Simulation summary

When hexagonal ScAg4Sn [P6/mmm] is calculated with DFT (r2SCAN), the hyperbolic bandwidth is 0.00 eV and the mean interband ε″ (800–2500 nm) is 41.